Simulation summary

| Crystal | Case | Functional | Remark | Energy of the initial state with respect to a lone neutral passivated site and a free H2O molecule [eV] | Transition-state energy ETS referenced to the isolated neutral passivated dangling bond and H2O(g) [eV] | E_final − [E(isolated neutral passivated site) + E(H2O, gas)] [eV] |
|---|---|---|---|---|---|---|
| unsaturated Si bond (backing atoms Ge, Ge, Si) in the vicinity of the boundary between HfO2/SiO2 and Si0.75Ge0.25(001) constrained to the Si in-plane lattice parameter | 0.6 Å into the Si0.75Ge0.25 from interface 4, the lower (001) face of Si0.75Ge0.25 against SiO2, total charge 0, reaction: Si-F + H2O → Si-OH + HF | RPBE | one path at one site in one model; not checked against measurements | 1.06 | 2.51 | 1.27 |
| undercoordinated Si atom with three Si neighbours near the interface of a HfO2/SiO2 stack on Si(001) | 0.6 Å into the Si from interface 4, the lower (001) face of Si against SiO2, total charge 0, reaction: Si-F + H2O → Si-OH + HF | RPBE | one path at one site in one model; not checked against measurements | 0.97 | 2.22 | 1.31 |